compound  case  theory  remark  lowest segregation energy, referenced to a substitutional site in bulk NiSi (negative values favour segregation) [eV]
Cl substituting for Ni at the coincidence interface of Pnma NiSi(010) with two sheets of graphene  1.13 nm² per solute atom, 4:21 coincidence of surface unit cells, 12.6° in-plane rotation, strain in graphene of 2.4% and 1%  rev-vdW-DF2  not checked against measurements; an idealized interface, with no sites tried inside the graphene; the solute relaxes over 1 Å off that site  -5.19
Zn-for-Si substitution at the (011) twin interface in MnP-type NiSi  solute coverage of one atom per 0.66 nm²  GGA-PBEsol  not checked against measurements  0.09
P substituting for Si at the coincidence interface of Pnma NiSi(010) with Ta-terminated WC-type TaN(0001)  one solute atom per 1.42 nm², matched at 5:19 surface cells, rotated by 7.4°, TaN strained by 3.5% and -3%  GGA-PBEsol  not checked against measurements; an idealized interface, with no sites tried inside the TaN  -0.38